Ta2W2Co (space group I4/mmm) / r2SCAN+SOC (remark: not the ground state) / electronic density of states near the Fermi level (within about 0.2 eV): 0.483 states/eV per atom / largest single-site spin moment (m_max): 1.674 μB / highest atom-resolved orbital moment m_L in absolute value: 0.103 μB
Pt4CuAl3 (space group P2/m) / r2SCAN meta-GGA / electronic density of states near the Fermi level (within about 0.2 eV): 0.298 states/eV per atom / G_Hill: 68.16 GPa / Hill-averaged Young's modulus: 184.2 GPa / VRH Poisson's ratio: 0.351 / v_L (polycrystal): 4.670 km/s / polycrystalline transverse sound velocity: 2.239 km/s